Simulation summary

According to rev-vdW-DF2, loss of one H from SiHOC(CF3)(CHC(CF3)(O))* to form SiOC(CF3)(CHC(CF3)(O))* and H* on rhodium (111) (remark: this method missed its lab check) has a transition-state energy relative to the adsorbed reactant of 0.16 eV. At the optB88-vdW//rev-vdW-DF2 level, the reaction Ru(dmbd)(CO)3* → Ru(CH3C(CH)C(CH2)CH3)(CO)3* + H* on Ru(10-15) (dmbd: 2,3-dimethylbutadiene) (remark: the same calculation in rev-vdW-DF2 missed its lab check; it probably has a faster way to split) shows a transition-state energy relative to the adsorbed reactant of 1.22 eV and a transition-state energy relative to the gas-phase reactant of -2.62 eV. According to RPBE//rev-vdW-DF2, the elementary step cyclo[C(CC)CCH(O)CCHCH]* → cyclo[CCCH(O)CCHCH]* + C2* over Mo(111) (remark: the saddle has no imaginary mode on a rigid slab; the barrier may be too low, as DFT didn't follow the whole path) has a transition-state energy relative to the adsorbed reactant of 0.96 eV. At the r2SCAN+rVV10//rev-vdW-DF2 level, the decomposition of chemisorbed or physisorbed Hf(CH3)2 to surface-bound Hf(CH2)(CH3) and H on Hf/N-terminated HfN(100) (remark: the same calculation in rev-vdW-DF2 missed its lab check; the program warned about an electronic state; the barrier may be too low, as DFT didn't follow the whole path) shows a transition-state energy relative to the adsorbed reactant of 0.72 eV.